Simulation summary

We ran DFT-PBEsol on PtIr2Al6 (space group Pmmm) and found that its average volume per atom is 17 Å³/atom.

We ran DFT-PBE on Ba2ZrTiO6 (space group P4/mmm) (-0.8% uniaxial strain along [001]) and found that its length of lattice vector a is 5.834 Å, its lattice parameter c is 4.121 Å, its calculated density is 6.035 g/cc, its mean nearest-neighbour (NN) spacing is 2.201 Å, its smallest first-neighbour distance of barium is 2.916 Å and its distance from barium to the furthest atom in its first coordination sphere is 2.917 Å.